## Sn-doped GaP (F-43m, 3.9×10²⁰ cm⁻³, 1.56% of Ga sites substituted), periodic array of neutral dopants, at the undoped r2SCAN lattice, no spin-orbit coupling
r2SCAN meta-GGA results
remark: not checked against measurements
band velocity at the Fermi surface normalized to the undoped band's (corrected for the dopant array's band folding): 0.97
Fermi-surface spectral weight of the unfolded band: 90 %
Sn contribution to the band at the Fermi level: 6.0 %
percentage contribution of the replaced atom to the undoped band at the Fermi level: 1.0 %

## cubic SrTiO3 (Pm-3m) with F/(F+O) = 2.08% (1.0×10²¹ cm⁻³), periodic array of neutral dopants, at the undoped r2SCAN lattice, no spin-orbit coupling
HSE06 on r2SCAN geometries results
remark: not checked against measurements; forms that distort the whole host were lower
band velocity at the Fermi surface normalized to the undoped band's (corrected for the dopant array's band folding): 0.99
Fermi-surface spectral weight of the unfolded band: 98 %
F contribution to the band at the Fermi level: 0.0 %
percentage contribution of the replaced atom to the undoped band at the Fermi level: 0.0 %

## Zn2SnO4 (P4122) with Ti/(Ti+Sn) = 6.25% (7.7×10²⁰ cm⁻³), periodic array of neutral dopants, at the undoped r2SCAN lattice, no spin-orbit coupling
r2SCAN meta-GGA results
remark: not checked against measurements
ratio of doped to pristine conduction band velocity where E_F would lie with one electron per dopant, corrected for the array's zone folding: 0.97
fraction of spectral weight remaining in the unfolded conduction band at the one-electron-per-dopant filling level: 95 %
site-projected CB weight on Ti (at the filling level for 1 electron/dopant): 2.0 %
contribution of the replaced host atom to the conduction band before doping, at the Fermi level for one electron per dopant: 1.3 %

## Sn-doped InGaZnO4 (R3m, 6.25% of Zn sites, 7.7×10²⁰ cm⁻³), crystal with Ga and Zn in separate layers, periodic array of neutral dopants, at the undoped r2SCAN lattice, no spin-orbit coupling
r2SCAN meta-GGA results
remark: not checked against measurements
band velocity at the Fermi surface normalized to the undoped band's (corrected for the dopant array's band folding): 0.98
Fermi-surface spectral weight of the unfolded band: 78 %
Sn contribution to the band at the Fermi level: 4.6 %
percentage contribution of the replaced atom to the undoped band at the Fermi level: 0.5 %

## AlN (P63mc) with Sn on 6.25% of the Al sites (3.0×10²¹ cm⁻³), periodic array of neutral dopants, at the undoped r2SCAN lattice, no spin-orbit coupling
LAK on r2SCAN geometries results
remark: not checked against measurements
ratio of doped to pristine conduction band velocity where E_F would lie with one electron per dopant, corrected for the array's zone folding: 1
fraction of spectral weight remaining in the unfolded conduction band at the one-electron-per-dopant filling level: 63 %
site-projected CB weight on Sn (at the filling level for 1 electron/dopant): 36 %
contribution of the replaced host atom to the conduction band before doping, at the Fermi level for one electron per dopant: 5.7 %

## ZnO:S (P6₃mc) with [S] = 5.9×10²⁰ cm⁻³ (1.39% of O sites), periodic array of neutral dopants, at the undoped r2SCAN lattice, no spin-orbit coupling
r2SCAN meta-GGA results
remark: not checked against measurements
ratio of doped to pristine conduction band velocity where E_F would lie with one electron per dopant, corrected for the array's zone folding: 1
fraction of spectral weight remaining in the unfolded conduction band at the one-electron-per-dopant filling level: 98 %
site-projected CB weight on S (at the filling level for 1 electron/dopant): 0.8 %
contribution of the replaced host atom to the conduction band before doping, at the Fermi level for one electron per dopant: 0.8 %

## C-doped BAs (F-43m, 5.7×10²⁰ cm⁻³, 1.56% of As sites substituted), periodic array of neutral dopants, at the undoped r2SCAN lattice, no spin-orbit coupling
LAK on r2SCAN geometries results
remark: not checked against measurements
band velocity at the Fermi surface normalized to the undoped band's (corrected for the dopant array's band folding): 0.99
Fermi-surface spectral weight of the unfolded band: 98 %
C contribution to the band at the Fermi level: 1.1 %
percentage contribution of the replaced atom to the undoped band at the Fermi level: 0.8 %

## InGaZnO4 (R3m) with Y on 6.25% of the Zn sites (7.7×10²⁰ cm⁻³), crystal with Ga and Zn in separate layers, periodic array of neutral dopants, at the undoped r2SCAN lattice, no spin-orbit coupling
r2SCAN meta-GGA results
remark: not checked against measurements
band velocity at the Fermi surface normalized to the undoped band's (corrected for the dopant array's band folding): 0.99
Fermi-surface spectral weight of the unfolded band: 98 %
Y contribution to the band at the Fermi level: 0.6 %
percentage contribution of the replaced atom to the undoped band at the Fermi level: 0.5 %